DFT results

Task: estimate the HISS result for Ta2Ge (I4/mcm).
Answer: density of states within about 0.2 eV of the Fermi level 0.436 states/eV per atom

Q: What does optPBE-vdW give for cubic GdCu(110) surface (Pm3̄m) (9.7 Å film)?
A: The density of states within about 0.2 eV of the Fermi level is 1.252 states/eV per atom, the spin polarisation near the Fermi level is -26.98 % and the largest spin moment on one atom is 6.794 μB.

Task: estimate the TM result for the (001) surface of YbPtGe (Pnma) (11.2 Å film).
Answer: density of states within about 0.2 eV of the Fermi level 0.510 states/eV per atom

Q: What does r²SCAN give for monoclinic Ca₃PdZn₈(100) surface (C2/m) (4.4 Å film)?
A: The density of states within about 0.2 eV of the Fermi level is 0.555 states/eV per atom.

Q: What does r²SCAN give for tetragonal Ca₃Pd₂Ag(110) surface (P4/mmm) (10.0 Å film)?
A: The density of states within about 0.2 eV of the Fermi level is 0.295 states/eV per atom.

Task: estimate the HSE result for tetragonal Fe₂Pt₅Ni₃ (P4/mmm).
Answer: density of states within about 0.2 eV of the Fermi level 0.384 states/eV per atom, spin polarisation near the Fermi level -44.71 % and largest spin moment on one atom 3.499 μB

Task: estimate the r²SCAN result for TiAlN2 (R-3m).
Answer: density of states within about 0.2 eV of the Fermi level 0.325 states/eV per atom and mean Fermi velocity 5.043 10⁵ m/s

Task: estimate the r²SCAN result for orthorhombic Zr₆N₂O(001) surface (Pnnm) (9.7 Å film).
Answer: density of states within about 0.2 eV of the Fermi level 0.665 states/eV per atom

Task: estimate the MS0 result for tetragonal Ca₄Au₅In (P4/mmm).
Answer: density of states within about 0.2 eV of the Fermi level 0.524 states/eV per atom

Task: estimate the HSE result for the (11-20) surface of TaNbInC (P-6m2) (4.7 Å film).
Answer: density of states within about 0.2 eV of the Fermi level 0.365 states/eV per atom

Q: What does TM give for Hf4ZrFe5 (P4/mmm)?
A: The density of states within about 0.2 eV of the Fermi level is 0.325 states/eV per atom.

Q: What does GGA-PBEsol give for tetragonal BaMn₂C₂ (I4/mmm)?
A: The density of states within about 0.2 eV of the Fermi level is 0.698 states/eV per atom, the spin polarisation near the Fermi level is -18.57 % and the largest spin moment on one atom is 0.860 μB.